Within Meep, on r²SCAN with the gap of HSE06, Pt5P5HS5Cl2 (Cc) (gap: HSE06, wavelength: 248, period: 100, width: 30, height: 180) is found to have a wire grid polarizer contrast ratio at 248 nm of 59.1 dB and a wire-grid transmission for the passed polarisation at 248 nm of 34 %.
the PrOs4Si2(0 1 0) surface (Cmmm) was studied in r2SCAN, where its surface energy equals 1.60 J/m2.
Within HSE06, Mg3Sb2 (I-42d) is found to have a calculated minimum vertical gap between the valence and conduction bands of 1.71 eV.
Within r²SCAN+rVV10, the (0001) surface of Sn4O3S (R3) is found to have a surface energy of 0.41 J/m2.
Within HSE06, with r²SCAN's spin-orbit correction, Ag3Cd3Ga11Te20 (R3) (light: sun, lifetime: 1, gap: HSE06, bands: semilocal) is found to have a calculated bandgap of the PV cell absorber of 1.50 eV.
ReIrGeSi2 (Pbcn) was studied in HSE06, where its calculated energy band gap equals 0.80 eV.
Within r2SCAN, Be2Si (Fm-3m) is found to have a formation energy per atom of 0.25 eV atom⁻¹.
CaTi3O7 (C2/c) was studied in r²SCANh, of the electrons alone, at long wavelengths, where its index of refraction (n) equals 2.282 and its birefringence δ equals 0.069.